DFT results

r²SCAN predicts that AcAl2 in I41/amd has a bulk elastic modulus of 61 GPa.
r2SCAN+rVV10 gives Ni₂CrTh₄N₇ in Immm, #71 a ρ of 10.60 g/cc, an E_hull (compound itself excluded from the hull) of 59 meV atom⁻¹, a cohesion energy of 6.57 eV/atom and a Fermi-level density of states of 0.30 per eV per atom.
r²SCAN gives the (112̄1) surface plane of ThNi₂Ir₃ in P6/mmm, #191 (treated as non-magnetic) an E_surf of 2.28 J/m^2.
r²SCAN predicts that MnCo3Si6 in P-3m1 has a modulus of rigidity (G) of 105 GPa and a Young's modulus of elasticity of 272 GPa.